First-principles data

| Formula | Case | Theory | Remark | Result |
|---|---|---|---|---|
| N on O's site near the interface of amorphous SiO2 on amorphous InGaZnO4 | 0.8 Å into the amorphous InGaZnO4 from interface 1, at a site bonded to 1 Ga + 1 In + 1 Si | TASK | one site in one model; a metastable level in HSE06; the same calculation in HSE06 missed its lab check | thermodynamic charge-state transition energy (0/-1) measured from the valence band top of amorphous InGaZnO4 1.35 eV |
| O interstitial near the amorphous Al2O3/amorphous InGaZnO4 interface | amorphous Al2O3 layer, 5.0 Å away from interface 2, bonded to 1 oxygen when the charge is +2 and to 3 aluminum when it is -2 | TASK | one site in one model; a metastable level in HSE06; not converged with the cell's size; its depth differs with its charge; the same calculation in HSE06 missed its lab check | thermodynamic charge-state transition energy (0/-1) measured from the valence band top of amorphous InGaZnO4 1.02 eV; thermodynamic charge-state transition energy (-1/-2) measured from the valence band top of amorphous InGaZnO4 1.00 eV |